Within r²SCAN, InOBr (space group Pmmn) is found to have an electronic permittivity of 3.69, a lowest optical vibration at Γ of 45 cm⁻¹, a highest vibration at Γ, with the longitudinal shift of 619 cm⁻¹ and a birefringence within the layers of 0.202. Within HSE06, InYSrTe₃ (space group C2/m) is found to have a volume of 34.9 Å³/atom. Within r²SCAN, MoNbIn₄S₄ (space group P6̄m2) is found to have a lowest plasma frequency of any direction of 1.31 eV, a highest plasma frequency of any direction of 6.73 eV, a root-mean-square Fermi velocity of 7.37 10⁵ m/s, a resistivity times mean free path of 15.7 10⁻¹⁶ Ω m², a resistivity times mean free path, along the best axis of 11.2 10⁻¹⁶ Ω m² and a resistivity times mean free path, along the worst axis of 80.0 10⁻¹⁶ Ω m². Within r²SCAN+D4, HgF₂ (mercuric fluoride) (space group P4/nmm) is found to have a theoretical least direct gap of 1.87 eV. Ti₄Hf₂CN (space group Immm) was studied in PBEsol, quasi-harmonic to first order, where its mean linear thermal expansion at 300 K by PBEsol equals 5.9 10⁻⁶/K, its mean linear thermal expansion from 300 to 1000 K by PBEsol equals 6.7 10⁻⁶/K and its mean Grüneisen parameter at 300 K by PBEsol equals 1.09. K3O(NO2) (space group P-421m) was studied in r²SCAN+rVV10, where its asymmetry η of the gradient at K equals 0.00 and its quadrupole coupling of ³⁹K equals 12.57 MHz. mäkinenite (nickel selenide) was studied in r²SCAN+rVV10, where its theoretical band gap equals 0.00 eV. Within r²SCAN, on the structure from HSE06, W₃TiCs₂O₁₂ (space group R3̄m) is found to have an electronic permittivity in r2SCAN of 5.33. Within r²SCAN, L21 VCo₂Si is found to have a largest atomic moment of 1.20 μB, a magnetisation of 0.78 T, a size of the spin polarisation at Fermi level of 100 % and a lead of parallel spins over the best other order of 99 meV per magnetic atom. Li2CoRhO4 (space group R-3m) was studied in PBEsol, where its strongest infrared line equals 487 cm⁻¹, its strength of the strongest infrared line equals 1437 km/mol per formula unit, its strength per volume of all the infrared lines equals 71.46 km/mol per Å³, its share of the strongest infrared line in the strength of all equals 29 % and its highest vibration at Γ, without the longitudinal shift equals 573 cm⁻¹. Within PBEsol, at 300 K with vibrations, MgYb₃ (space group Pm3̄m) is found to have a volume at 300 K with vibrations by PBEsol of 30.67 Å³ per atom. LiLuTe2 (space group R-3m) was studied in r²SCAN+rVV10, where its static permittivity equals 18.4.